First-principles data

compound; space group; system; functional; remark; result
ZrSi3O8; #12; -; PBE; -; energy of formation -2.6 eV per atom
Ti2C (dititanium carbide); #227; -; GFN1-xTB (tight binding); -; "shear modulus (Hill average) 80.14 GPa; Young's modulus (Hill average) 213.0 GPa; elastic constant C11 305.1 GPa; elastic constant C12 159.2 GPa; elastic constant C44 85.33 GPa"
Y2Ga2AlInN6; #1; -; HSE06@PBE; -; calculated smallest direct gap 3.606 eV
BaCaZr2O6; #38; -; HSE06@PBE; -; calculated smallest direct gap 5.647 eV
Al2NP; #156; -0.75% biaxial strain parallel to (10-10); MACE-MPA-0 (machine-learned potential); -; lowest optical phonon at the zone centre (negative if imaginary) 161.4 cm⁻¹
Mg4CdO5; Immm; at 4 GPa; SevenNet-l3i5+D3(BJ) (machine-learned potential); without LO-TO splitting; top optical phonon 635 cm⁻¹
Ba2ZrPbO6; #123; -; PBE; -; bulk modulus 127 GPa
wurtzite-derived magnesium germanium nitride; -; +1% biaxial strain parallel to (100); PET-MAD-S 1.6 (machine-learned potential); -; "energy relative to the unstrained cell 2.331 meV/atom; mean in-plane stress, positive in tension 3.092 GPa"
Bi2FeAlO6; #146; +2.4% biaxial strain parallel to (11-20); MACE-MPA-0 (machine-learned potential); -; volume 13 Å³ per atom
GaAlAsSb; P3m1; +3.6% shear strain between [1-100] and [0001]; PET-OMAD-S (machine-learned potential); -; lowest optical phonon at the zone centre (negative if imaginary) 49.34 cm⁻¹
Co3Pt2Cu3Al8; #25; +1.2% biaxial strain parallel to (001); PBEsol; -; "lattice constant a 2.944 Å; lattice constant b 5.982 Å; lattice constant c 11.56 Å; density 7.941 g/cm³; mean distance to the nearest neighbour 2.516 Å; shortest distance from Pt to its first shell of neighbours 2.602 Å"
LiAuB2C2; #164; -; PET-OMat-S (machine-learned potential); -; volume 11 Å³ per atom
Mn2FePt3; #47; -; PBE; "not the ground state; doubtful: it includes the strain energy of another functional's geometry"; energy of formation -0.2 eV per atom
Pb2ZrTiO6 (PZT 50/50); #25; +0.75% [100] uniaxial strain; SevenNet-0 (machine-learned potential); -; volume 14 Å³ per atom
MoSeTe; -; ultrathin sheet; LDA; doubtful; ionization potential 4.4 eV
CdPbSeTe; #156; -; HSE06; -; calculated band gap 1.2 eV